Simulation summary

trigonal BaMnAsO6 in P312, trigonal, temperature: 300 K; r2SCAN+U (remark: metallic, and in good metals electrons carry most of the heat; the lattice part leaves out scattering by electrons, so may be too high); κL along a in a single 100 nm grain: 4.1 W/(m K); phonon thermal conductivity in the b direction inside one 100 nm grain: 4.1 W/(m K); lattice thermal conductivity along the c axis within a single 100 nm grain: 2.1 W/(m K)
monoclinic Ag2HgGeTeS3 in Cm, monoclinic; r2SCAN+rVV10 and r2SCAN; longitudinal piezoelectric e constant maximised over direction: 0.45 C/m²; maximum longitudinal piezoelectric strain constant: 10.6 pC/N; maximum shear piezoelectric coefficient d: 25.8 pC/N; magnitude of the piezoelectric charge constant under hydrostatic pressure: 5.1 pC/N; maximum longitudinal piezoelectric voltage coefficient: 81.4 mV m/N; highest electromechanical coupling constant K² (thickness mode): 1.9 %
Ca3AgO4 in Pm-3m; r²SCAN; E_f: -2.47 eV atom⁻¹
monoclinic ZnMnSi2O6 in C2/c, monoclinic, temperature: 600 K; r2SCAN+U; phonon thermal conductivity: 3.0 W/(m K); isotopically pure lattice thermal conductivity: 3.0 W/(m K); lattice thermal conductivity at a grain size of 100 nm: 2.6 W/(m K); lattice contribution to the thermal diffusivity: 0.94 mm²/s; CV/V: 3.16 MJ/(m³ K); anharmonic phonon linewidth as a percentage of phonon frequency (weighted by heat capacity): 4.7
trigonal La2GeI2 in P-3m1, trigonal; r2SCAN with spin–orbit coupling (remark: The undoped crystal's own electrons and holes change the coefficient by 10 μV/K or more up to 10¹⁹ per cm³ at 600 K and up to 10²⁰ at 900 K, and the second set's often at heavier doping and lower temperature too. Those values, of which some even have their sign reversed, hang on the gap, and on giving electrons and holes the same relaxation time. r2SCAN usually makes a gap too narrow. HSE06 gives these bands a gap of 0.55 eV); undoped electrical conductivity over relaxation time along the a axis at 300 K: 0.00049 ×10¹⁸ per Ω m s; undoped electrical conductivity over relaxation time along the a axis at 600 K: 0.20 ×10¹⁸ per Ω m s; undoped electrical conductivity over relaxation time along the a axis at 900 K: 1.8 ×10¹⁸ per Ω m s; conductivity-to-relaxation-time ratio (undoped, c direction, 300 K): 0.00010 ×10¹⁸ per Ω m s; conductivity-to-relaxation-time ratio (undoped, c direction, 600 K): 0.030 ×10¹⁸ per Ω m s; conductivity-to-relaxation-time ratio (undoped, c direction, 900 K): 0.21 ×10¹⁸ per Ω m s
orthorhombic Nb(S2)(P2S6) in Cmce, orthorhombic, n-type conduction; HSE06 with spin–orbit coupling; thermopower at 600 K for a doping level of 1e+18 cm⁻³: -687 μV K⁻¹; thermopower at 600 K for a doping level of 1e+19 cm⁻³: -489 μV K⁻¹; thermopower at 600 K for a doping level of 1e+20 cm⁻³: -292 μV K⁻¹; thermopower at 600 K for a doping level of 1e+21 cm⁻³: -105 μV K⁻¹
orthorhombic NdP3O9 in C2221, orthorhombic; r²SCAN; C44: 14.7 GPa; C55: 20.5 GPa; C66: 30.0 GPa
rhombohedral Sr6ScCr(BO3)6 in R-3, rhombohedral, temperature: 300 K; r2SCAN+U; 50% thermal conductivity accumulation frequency: 59 cm-1; 90% thermal conductivity accumulation frequency: 164 cm-1